According to DFT-PBEsol, neutral Nᵢ in Sc₄InN₅ (#166) (30-atom cell) has a largest shift of a host atom of 0.591 Å. According to DFT-PBEsol, the (11-20) surface of θ-TaN (P-6m2) (4.4 Å film) has a density of states within about 0.2 eV of the Fermi level of 1.012 states/eV per atom. According to HSE06@PBE, a neutral As-on-P antisite in Ga5P2As3 (Cm) (30-atom cell) has a calculated gap between filled and empty levels of 1.743 eV. At the DFT-PBE level, a neutral Zn vacancy (next to 2 S and 2 Te) in Cd2Zn2S3Te (Pmm2) (32-atom cell) (remark: doubtful: the moment doesn't fit the electron count, so bands are partly filled on this k-mesh) shows a net spin moment of the cell of 0.667 μB and a largest spin moment on one atom of 0.114 μB. At the DFT-PBEsol level, the (10-10) LuY surface (#166) (7.0 Å film) shows a mean distance to the nearest neighbour of 3.277 Å, a distance between the film's outermost nuclei of 5.571 Å and a shortest distance between two atoms of 3.198 Å. At the DFT-PBE level, MgZnO₂ (#156) shows a calculated widest gap near the Fermi level of 1.493 eV and a calculated gap between filled and empty levels of 1.493 eV. Experimentally, Mg0.5Zn0.5O (alloy) has a band gap of 4.5 eV (film, metastable solid solution). According to MACE-MPA-0 (machine-learned potential), the (110) beta-nickel monoaluminide surface (8.2 Å film) has a surface energy of 1.56 J/m². At the DFT (LDA) level, Pd₃PtGe₂Si₂ (#8) shows a mean distance from Pd to its 10 nearest neighbours of 2.668 Å and a mean distance from Pt to its 10 nearest neighbours of 2.675 Å. At the DFT-PBE level, the (10-10) PdAu surface (#166) (5.7 Å film) shows a work function of 5.18 eV. According to DFT-PBE, Si₂GeC (#115) has a density of states within about 0.4 eV of the Fermi level of 0.193 states/eV per atom and a highest zone-centre vibration of the computed cell of 600.2 cm⁻¹. At the optB88-vdW level, the (11-20) HgZnSSe surface (#156) (8.1 Å film) shows an electron affinity of 4.68 eV. At the DFT (LDA) level, neutral V(S) in zirconium disulfide (ZrS₂) (#164) (under -4.5% of biaxial strain in the (0001) plane, 27-atom cell) shows a calculated widest gap near the Fermi level of 0.507 eV and a calculated gap between filled and empty levels of 0.000 eV. Experimentally, undoped ZrS2 (P-3m1) has a band gap of 1.82 eV. According to DFT-PBEsol, Sb(Si) (next to 4 Sn) in Si₂SnGe (#25) (1 in 12) has a calculated gap between filled and empty levels of 0.000 eV. According to SevenNet-0 (machine-learned potential), a neutral N vacancy (site 3 of 6) in GaAlN2 (Cm) (24-atom cell, from the pure elements) has a formation energy of 5.86 eV. According to MACE-MPA-0 (machine-learned potential), WMoSi4 (Cmmm) has a bulk modulus of 277 GPa. According to HSE06@PBE, a sheet of Bi₂Sb₂Se₃Te₃ (#12) (2 layers) has an ionization potential of 5.09 eV.